Simulation summary

Q: What does r²SCAN give for MoSi2-type FeAl₂ (I4/mmm, #139)?
A: The magnetic moment is 0.00 μB/atom.

Task: estimate the r²SCAN result for A-type Eu2O3 (P-3m1).
Answer: magnetic moment 2.40 μB/atom